Computed values

r²SCAN predicts that ZnAgSr6 [I4/mmm, #139] has an unscreened plasma frequency of 2.65 eV, a vF,rms of 4.56 ×10⁵ m/s, an electrical resistivity times electron MFP of 33.9 ×10⁻¹⁶ Ω m², an ωp,min of 2.14 eV, a maximum plasma energy ħω_p of 2.87 eV and a ρ0λ along the best axis of 30.0 ×10⁻¹⁶ Ω m². r2SCAN+U predicts that Mn2FeGaO6 [P1] has an rms displacement of Mn along the a axis at 298 K of 0.059 angstrom, a r.m.s. amplitude of vibration of manganese parallel to the b axis at 298 K of 0.063 angstrom, a Mn c-axis RMS displacement at 298 K of 0.060 angstrom, an rms displacement of Fe along the a axis at 298 K of 0.064 angstrom, a r.m.s. amplitude of vibration of iron parallel to the b axis at 298 K of 0.069 angstrom and a Fe c-axis RMS displacement at 298 K of 0.066 angstrom. r²SCAN gives gold-197 Mössbauer spectra of AuRhNb2 [P4/mmm, #123] an electric quadrupole splitting at the gold nucleus of -0.87 mm/s, a main component Vzz of the EFG tensor at Au of -8.17 ×10²¹ V/m² and a gold electric field gradient (EFG) asymmetry parameter of 0.00. r²SCAN gives BiSnIn14 [P4/mmm, #123] an E above hull of 54 meV per atom. r2SCAN+SOC gives ZnO [P63mc, #186] (remark: The undoped crystal's own electrons and holes change the coefficient by 10 μV/K or more up to 10¹⁸ per cm³ at 900 K, and the second set's often at heavier doping and lower temperature too. Those values hang on the gap, and on giving electrons and holes the same relaxation time. r2SCAN usually makes a gap too narrow. HSE06 gives these bands a gap of 2.45 eV) an intrinsic a-axis thermopower at 600 K of -784 μV/K and a Seebeck tensor component Scc at 600 K without doping of -823 μV/K. r2SCAN+U gives AuCuF6 [P21/c, #14] an abs(CQ) for Au of 219 MHz and a highest zero-field quadrupole resonance frequency of the Au nuclei of 110 MHz. r²SCAN gives amorphous Sc0.9P0.1O1.6 on GaN (remark: a learned potential made the glass) a ρ (insulator) of 3.462 g/cm^3 and an optical permittivity of the dielectric of 3.839. r²SCAN gives Ag3PtPd3 [R-3, #148] a main component Vzz of the EFG tensor at Pt of -1.37 ×10²¹ V/m² and a platinum electric field gradient (EFG) asymmetry parameter of 0.00.